{"compound": "free-standing (101) slab of polar orthorhombic (Pca21) Hf0.5Zr0.5O2 with 8 cation layers", "system": "polar c axis, layer-by-layer Hf/Zr ordering, 1 adsorbed HCl per face per 37 Å² surface unit cell", "method": "LDA on r²SCAN+rVV10 geometries", "remark": "not checked against measurements", "total energy of the corresponding bulk phase relative to the bulk m-phase (P21/c) [meV per cation]": 43.3}